First-principles data

H2O adsorbed on Rh(111) precovered with 11.9 O per nm², 1.01 nm² cell
functional: rev-vdW-DF2
net QTAIM charge on the adsorbate: 0.13 e
ΔWF on adsorption: -0.68 eV
highest harmonic wavenumber of the adsorbate: 3606 cm-1

adsorbed CCCHO on Cu(111)
functional: rev-vdW-DF2
nearest surface Cu distance from adsorbate C: 1.88 Å
nearest surface Cu distance from adsorbate O: 2.08 Å
longest C-C bond length in the adsorbate: 1.40 Å
d(C–H) in the adsorbate: 1.10 Å
d(C–O) in the adsorbate: 1.27 Å

bare Mo(110) versus amorphous SiO2 with 4.1 OH per nm², initial uptake of tricarbonyl(trimethylenemethane)ruthenium after the inhibitor aniline (100 Pa; a layer with a one-molecule gap in each cell wherever it stays), precursor at 10 Pa
functional: transition-state theory on r2SCAN+rVV10 (no better than guessing on published processes)
remark: this method missed its lab check on sticking probabilities; first steps on ideal surfaces, not a film's selectivity; one patch of a glass that a learned potential made; the limits are for a further step that takes 1 s or no time; the reference surface relaxed to a lower form; the slab has a lower form; this approach missed its lab check on selectivity; uptake on Mo(110) may be too high
lower limit of log10 r$_{uptake}$(Mo(110)) − log10 r$_{uptake}$(SiO$_2$) at 250 °C: 7.3
lower limit of log10 r$_{uptake}$(Mo(110)) − log10 r$_{uptake}$(SiO$_2$) at 350 °C: 7.0
upper limit of the common logarithm of the uptake rate on Mo(110) divided by that on SiO$_2$, 250 °C: 8.8
upper limit of the common logarithm of the uptake rate on Mo(110) divided by that on SiO$_2$, 350 °C: 10.3

stack of two identically oriented MoSe$_2$ monolayers gliding from the AbA BcB to the AbA CaC arrangement, at +1% biaxial strain, sites lettered from the bottom, anions in capitals
functional: r2SCAN+rVV10
remark: this method missed its lab check
shear DW width (FK model): 3.89 nm

a Si vacancy near the interface of SiO2 on 4H-SiC(11-20), 5.3 Å into the 4H-SiC from interface 2, at a site bonded to 4 C
functional: DFT-HSE06
remark: one site in one model; the defect moves or rebonds away from this site; this method missed its lab check
(+2/+1) charge transition level above the VBM of 4H-SiC: 1.27 eV
ε(+2/+1) relative to the conduction band minimum of 4H-SiC, measured downward: 1.87 eV
E(+2/+1) − E$_V$, with E$_V$ of amorphous SiO$_2$: 3.39 eV
separation between the amorphous SiO$_2$ conduction-band edge and the +2/+1 trap level, E$_C$ − E$_t$: 4.08 eV
(+1/0) charge transition level above the VBM of 4H-SiC: 1.93 eV
ε(+1/0) relative to the conduction band minimum of 4H-SiC, measured downward: 1.21 eV

amorphous GaZnO_x (Ga/Zn = 5/1), defect-free, quenched sample 2
functional: LAK ΔSCF on r2SCAN geometries
remark: such values missed their lab check; a learned potential made the glass
shift in the mean binding-energy separation (O 1s minus Ga 2p) with respect to crystalline β-Ga$_2$O$_3$: -0.02 eV
change in the mean O 1s − Zn 2p binding energy difference relative to crystalline ZnO: 0.07 eV

gallium–tantalum neutral-atom pair in isolation, lowest electronic state found, relative to the separate atoms
functional: scalar-relativistic LDA
remark: not checked against measurements; lacks spin-orbit coupling, which matters here
E$_{int}$ at R = 1.6 Å: 9.585 eV
E$_{int}$ at R = 1.8 Å: 2.257 eV
E$_{int}$ at R = 2 Å: -0.807 eV
E$_{int}$ at R = 2.2 Å: -2.035 eV
E$_{int}$ at R = 2.4 Å: -2.741 eV

amorphous InGaZnO4 (cooled at 270 K/ps), In atom (bonded to 5 O; 2.72 Å from the defect) at interstitial H (charge -1; as H on metal; nearest metals Zn at 1.6 Å, Zn at 1.8 Å, In at 2.7 Å, Zn at 3.2 Å and Zn at 3.6 Å)
functional: DFT-r2SCAN
remark: such values missed their lab check, which had only other elements; a learned potential made the glass; the structure isn't a minimum in HSE06; usually not the lowest form at this charge
¹¹⁵In nuclear quadrupole coupling constant (C_Q): 184 MHz
electric field gradient asymmetry parameter: 0.67

Mo(C$_6$H$_6$)$_2$ on 4H-polytype SiC(0001) whose top Si atoms each carry one OH, coverage 1.02 per nm², intact
functional: r2SCAN+rVV10
remark: not checked against measurements; the gap nearly closes, so it's sensitive to the cell and method; an idealized termination
E$_{slab}$+ads − E$_{slab}$ − E$_{ads}$,free: -0.57 eV

unpassivated, adsorbate-free p(2x2) Ge(100) with asymmetric surface dimers, SiH3Cl adsorbed, 1.28 nm² cell
functional: transition-state theory on HSE06-D3(BJ)//r2SCAN+rVV10
remark: not checked against measurements
k$_B$ T² d ln k$_{des}$/dT for molecular desorption at 250 °C: 0.46 eV
lg(k$_{des}$/s⁻¹), molecular desorption, T = 150 °C: 9.6
lg(k$_{des}$/s⁻¹), molecular desorption, T = 250 °C: 10.6
lg(k$_{des}$/s⁻¹), molecular desorption, T = 350 °C: 11.3
lg(k$_{des}$/s⁻¹), molecular desorption, T = 450 °C: 11.8

amorphous In-Zn oxide (In:Zn = 5:1), O atom (bonded to 3 In and 1 Zn; 3.97 Å from the defect) at an O vacancy holding one H (charge -1; as H on metal; the missing O was bonded to 3 In; nearest metals In at 1.9 Å, In at 2.0 Å, In at 2.4 Å, In at 2.7 Å and Zn at 4.0 Å)
functional: LAK on r2SCAN geometries
remark: such values missed their lab check; a learned potential made the glass; the structure isn't a minimum in HSE06; it may ionize in a larger cell; metals trap two of the electrons, and in HSE06 such forms are almost never as stable as charge +1; the sign means little, as η is near 1
¹⁷O QCC (C_Q): -1.57 MHz

β-Si$_3$N$_4$(0001) surface terminated with 6.0 NH$_2$ and 6.0 NH per nm², band of the scissor of NH2 bonded to Si (7 modes per cell) at the reacting site before the step N-H* + MoF6 → N-MoF5* + HF, 1.5 nm² cell
functional: DFT-PBEsol
remark: not checked against measurements
infrared intensity I$_⊥$ (per cell, field perpendicular to the surface plane): 210 km/mol

gas-phase reaction SiI(OMe)3 → Si(OMe)3 + I
functional: a collision-limit estimate on r2SCAN-D4//PBE0-D3(BJ)
remark: not checked against measurements
upper-bound log10 k(p→∞) at 200 °C, with k in s⁻¹: -19.4
upper-bound log10 k(p→∞) at 300 °C, with k in s⁻¹: -13.1
upper-bound log10 k(p→∞) at 400 °C, with k in s⁻¹: -8.6

hexafluoroacetylacetone (enol) adsorbed on amorphous SiO2 with 4.1 Si-CH3 per nm², coverage 0.69 per nm², reacted: C6H5O2F6 (with CH3 from the surface, on Si)
functional: rev-vdW-DF2//r2SCAN+rVV10
remark: not checked against measurements; one small patch, and a learned potential made the glass; other products may be lower
reactive adsorption energy relative to the gas-phase molecule (negative = exothermic): -1.33 eV

In$_2$O$_3$ with an amorphous structure, O atom (bonded to 4 In; 3.87 Å from the defect) at interstitial H (charge -1; as a hydroxyl; nearest metals In at 2.9 Å, In at 2.9 Å, In at 2.9 Å, In at 3.0 Å and In at 3.0 Å)
functional: DFT-r2SCAN
remark: not checked against measurements; a learned potential made the glass; it may ionize in a larger cell; metals trap two of the electrons, and in HSE06 such forms are almost never as stable as charge +1; includes a lasting rearrangement of the glass; without the cell's charged background, about 0.2 eV higher per unit of positive charge; with the core hole its sign may differ
initial-state contribution to the O 1s binding energy shift from the average over O atoms in the defect-free film: 0.38 eV
change in the atom's initial-state O 1s binding energy on introducing the defect: 0.02 eV

wurtzite ZnO (space group P63mc), Cu on Zn's site next to a vacancy of Zn, charge -2, spin 1/2, about Cs symmetry, nucleus: Zn with 4 O at 1.95 to 1.98 Å, 3.23 Å from the atom with the most spin, mean of 2 alike
functional: PBEsol on HSE06 geometries
zinc-67 nuclear quadrupole coupling constant (NQCC): 4.03 MHz
atomic spin population (Voronoi partitioning): 0.000 electrons

polar orthorhombic (Pca21) Hf$_{0.5}$Zr$_{0.5}$O$_2$ with Mg on 3.12% of the cation sites and compensating vacancies on 1.56% of the O sites, (111) film at 0% biaxial strain, one quasi-random Zr16Hf15MgO63 cell
functional: DFT-PBEsol
remark: not checked against measurements
unit-cell edge length a: 5.235 Å
b lattice parameter: 5.041 Å
lattice constant c: 5.065 Å

Ga-substituted perovskite SrTiO$_3$ (1 Ga_Ti + 1 H_i per 4 f.u.), lowest arrangement found, stress-free, space group Pm, pseudocubic axes a ≤ b ≤ c
functional: DFT-PBEsol
remark: not checked against measurements
unit-cell edge length a: 3.862 Å
b-axis lattice constant: 3.927 Å
lattice parameter c: 3.940 Å
V$_{cell}$/Z: 59.75 Å^3
average cation–anion–cation bond angle between linked octahedra: 169.4 °
maximum deviation from 90° of the angles between lattice vectors: 0.2 °

Mo(110), with half a layer of O in threefold hollows (2×1), N atom (bonded to 2 C and Zr, and to Mo of the surface) of intact adsorbed Zr(NMe2)4, coverage 0.89 per nm²
functional: RPBE ΔSCF on r2SCAN+rVV10 geometries
remark: not checked against measurements; partly dissociated, with a bond stretched by over 18%
shift in nitrogen 1s binding energy from that of nitrogen bonded to 2 C and Zr in gaseous tetrakis(dimethylamino)zirconium, after addition of the adsorbate-free surface's work function: 0.31 eV

clean ruthenium (0001) surface, reaction [C4H9S]* + AlMe3 → Me* + [C4H9S]AlMe2 (AlMe3 = trimethylaluminium) at a full inhibitor layer of butanethiol (bound by BuSH → C4H9S* + ½ H2; 5.7 per nm²), 1.57 nm² cell
functional: optB88-vdW//r2SCAN+rVV10
remark: not checked against measurements; from a constrained structure, not a true saddle; the top may be a constrained point on the way into the layer
E$_{TS}$ − E(separated reactants): 1.57 eV

conversion of AlF* + H* to Al* + HF* over RuAl(100) with Al termination
functional: harmonic transition-state theory on rev-vdW-DF2
remark: this method missed its lab check on barriers; a lower path, on which other bonds change too, may exist
log10 of the reverse rate constant in s⁻¹ at 300 °C, per site at unit coverages: 9.1

ZnO (P63mc) with Mo on 6.25% of the Zn sites (2.6×10²¹ cm⁻³), periodic array of neutral dopants, at the undoped r2SCAN lattice, no spin-orbit coupling
functional: DFT-r2SCAN
remark: not checked against measurements
rms electron–impurity matrix element times supercell volume at momentum transfer 0.60 Å⁻¹, 1.05 eV from the band edge: 16 eV Å³

the gas-phase reaction Al(CH3CH(CH3)O)(N(CH3)2)2 → Al(CH3CH(CH3)O)(N(CH3)2) + N(CH3)2
functional: r2SCAN-D4//PBE0-D3(BJ)
remark: not checked against measurements
ΔH$_{rxn}$ at 298 K: 348.0 kJ/mol

gadolinium-doped tetragonal HfO$_2$ (space group P42/nmc) with Gd on 12.5% of its cation sites and compensating vacancies on 3.12% of its O sites, stress-free, one quasi-random Hf28Gd4O62 cell
functional: r2SCAN+rVV10
remark: not checked against measurements; the tetragonal cell is distorted, and is tetragonal only on average
smallest of the three pseudocubic lattice parameters: 5.114 Å
length of the middle pseudocubic axis: 5.118 Å
longest pseudocubic lattice constant: 5.137 Å